Calculated properties

Crystal & Space group & Case & Method & Remark & Result \\
\hline
GaInO$_4$Zn & P2/m & aluminum-tin pair (AlGa–SnIn), Ga and Zn ordered in rows, charge +1, on the In site with 6 O at 2.17 to 2.23 Å, atom: Sn with 6 O at 2.08 to 2.14 Å, part of the defect & r2SCAN ΔSCF & such values missed their lab check, which had only other elements & Sn 3d BE shift referenced to the tin-on-gallium defect with charge +1 -0.29 eV; initial-state Sn 3d binding-energy shift with respect to the Sn_Ga defect with charge +1 -0.26 eV; final-state relaxation contribution to the Sn 3d BE shift (reference: Sn on the Ga sublattice at charge +1) -0.03 eV \\
dehydrated amorphous SiO$_2$ surface exposing strained silicon atoms and bearing 1.4 free OH groups per square nanometer & - & Ga atom (in C4H10Ga; bonded to 2 C, and to O of the surface) of reacted GaEt3 (split into C4H10Ga (on O) and C2H5 (on Si)), θ = 0.69 nm⁻² & HSE06 ΔSCF on r2SCAN+rVV10 geometries & not checked against measurements; one small patch, and a learned potential made the glass; the surface is metastable, as it has a lower form; other products may be lower & core-level Ga 2p3/2 binding-energy shift (relative to Ga bonded to 3 C in gaseous GaEt3) 0.55 eV \\